1. bare, distorted (100) surface of cubic TaN, Xe atom (bonded to Ta of the surface) of reacted XeF2 (split into Xe (on Ta) and 2 × F (on Ta)), surface concentration Γ = 0.65 nm⁻²: PBEsol ΔSCF on r²SCAN+rVV10 geometries (remark: not checked against measurements; the thin slab distorts; the surface is metastable, as it has a lower form; the slab is probably too thin, so it may be 0.4 eV off; other products may be lower) ΔE_B(Xe 3d5/2) relative to Xe bound to 2 F in XeF2(g), with the adsorbate-free work function φ added to the Fermi-referenced E_B -4.81 eV
2. adsorbate-free Co(0001), Xe atom (no bond to the surface) of reacted XeF2 (split into Xe (with no bond to the surface) and 2 × F (on Co)), surface concentration Γ = 1.19 nm⁻²: RPBE ΔSCF on r²SCAN+rVV10 geometries (remark: not checked against measurements; other products may be lower) ΔE_B(Xe 3d5/2) relative to Xe bound to 2 F in XeF2(g), with the adsorbate-free work function φ added to the Fermi-referenced E_B -4.59 eV
3. dimerized Si(100) (2×1) with a monolayer of Cl, one on each dimer atom, Xe atom (no bond to the surface) of reacted XeF2 (split into Xe (with no bond to the surface) and 2 × F (on Si)), surface concentration Γ = 0.85 nm⁻²: r²SCAN ΔSCF on r²SCAN+rVV10 geometries (remark: not checked against measurements; other products may be lower) shift in Xe 3d5/2 core ionisation energy relative to xenon attached to 2 F in XeF2 gas -4.13 eV, Xe 3d5/2 CLS in the initial-state approximation, relative to Xe bonded to 2 F in an isolated XeF2 molecule -3.11 eV, final-state term of ΔBE(Xe 3d5/2) vs. gas-phase XeF2 (reference Xe bonded to 2 F) -1.02 eV
4. bare C54-TiSi2(001), Xe atom (bonded to Ti of the surface) of reacted XeF2 (split into Xe (on Ti) and 2 × F (on Ti)), coverage 0.64 per nm²: RPBE ΔSCF on r²SCAN+rVV10 geometries (remark: not checked against measurements; the thin slab distorts; the surface is metastable, as it has a lower form; other products may be lower) ΔE_B(Xe 3d5/2) relative to Xe bound to 2 F in XeF2(g), with the adsorbate-free work function φ added to the Fermi-referenced E_B -4.74 eV
5. clean RuAl(110), Xe atom (bonded to Ru of the surface) of reacted XeF2 (split into Xe (on Ru), F (on Al) and F (on Al and Ru)), surface concentration Γ = 1.00 nm⁻²: PBEsol ΔSCF on r²SCAN+rVV10 geometries (remark: not checked against measurements; other products may be lower) ΔE_B(Xe 3d5/2) relative to Xe bound to 2 F in XeF2(g), with the adsorbate-free work function φ added to the Fermi-referenced E_B -4.55 eV
6. bare NiAl(110), Xe atom (no bond to the surface) of reacted XeF2 (split into Xe (with no bond to the surface) and 2 × F (on Al)), coverage 1.08 per nm²: r²SCAN ΔSCF on r²SCAN+rVV10 geometries (remark: not checked against measurements; other products may be lower; the hole is probably overscreened in this small cell) ΔE_B(Xe 3d5/2) relative to Xe bound to 2 F in XeF2(g), with the adsorbate-free work function φ added to the Fermi-referenced E_B -4.49 eV, relaxation contribution to the Xe 3d5/2 chemical shift relative to Xe bonded to 2 F in the free XeF2 molecule, after addition of the adsorbate-free substrate's work function -1.45 eV
7. clean m-HfO2(-111), Xe atom (bonded to Hf of the surface) of reacted XeF2 (split into Xe (on Hf) and 2 × F (on Hf)), surface concentration Γ = 0.76 nm⁻²: HSE06 ΔSCF on r²SCAN+rVV10 geometries (remark: not checked against measurements; other products may be lower) shift in Xe 3d5/2 core ionisation energy relative to xenon attached to 2 F in XeF2 gas -4.04 eV
8. amorphous SiO2 with 4.1 OH per nm², Xe atom (in FXe; bonded to F, and to O of the surface) of reacted XeF2 (split into FXe (on O) and F (on Si)), coverage 0.69 per nm²: PBEsol ΔSCF on r²SCAN+rVV10 geometries (remark: not checked against measurements; one small patch, and a learned potential made the glass; the surface is metastable, as it has a lower form; other products may be lower; less sure, as electrons probably drifted into a level that the hole pulls down) shift in Xe 3d5/2 core ionisation energy relative to xenon attached to 2 F in XeF2 gas -1.42 eV
9. bare Mo(110), Xe atom (bonded to Mo of the surface) of reacted XeF2 (split into Xe (on Mo) and 2 × F (on Mo)), coverage 0.89 per nm²: PBEsol ΔSCF on r²SCAN+rVV10 geometries (remark: not checked against measurements; other products may be lower) ΔE_B(Xe 3d5/2) relative to Xe bound to 2 F in XeF2(g), with the adsorbate-free work function φ added to the Fermi-referenced E_B -4.30 eV
10. Ru(0001)-(2×2) with 0.25 ML of O in hcp sites, Xe atom (bonded to Ru of the surface) of reacted XeF2 (split into Xe (on Ru) and 2 × F (on Ru)), surface concentration Γ = 0.99 nm⁻²: PBEsol ΔSCF on r²SCAN+rVV10 geometries (remark: not checked against measurements; other products may be lower) ΔE_B(Xe 3d5/2) relative to Xe bound to 2 F in XeF2(g), with the adsorbate-free work function φ added to the Fermi-referenced E_B -4.32 eV